Calculated properties

We ran HSEsol on HfTaWMo [Pmmm] (on the lattice of TiTaWMo) and found that its density of states within about 0.2 eV of the Fermi energy is 0.904 states/eV per atom and its average electron speed at the Fermi level is 6.403 10⁵ m/s.

We ran r²SCAN on orthorhombic Ca2Pd4SiGeP2 [Amm2, #38] and found that its density of states within about 0.2 eV of the Fermi energy is 0.392 states/eV per atom, its G_Hill is 43.39 GPa, its Hill-averaged Young's modulus is 115.5 GPa, its Poisson's ratio from the Hill-averaged bulk and shear moduli is 0.331, its speed of sound (longitudinal, polycrystalline) is 5.176 km s⁻¹ and its transverse sound velocity vt of the polycrystalline aggregate is 2.600 km s⁻¹.

We ran WC on cubic tantalum trialuminide [Pm-3m, #221] and found that its density of states within about 0.2 eV of the Fermi energy is 0.537 states/eV per atom and its average electron speed at the Fermi level is 5.989 10⁵ m/s.

When tetragonal ScSbS [P4/nmm, #129] is calculated with HSE06, the density of states within about 0.2 eV of the Fermi energy is 0.344 states/eV per atom.